We ran DFT-r2SCAN on Al₂Ir₂CoMnZr₂ (P-4m2, No. 115) and found that its B0 is 169 GPa.